DFT results

formula; space group; theory; bulk modulus K [GPa]
Pt2ZrMgSr; I-4m2; PBEsol; 92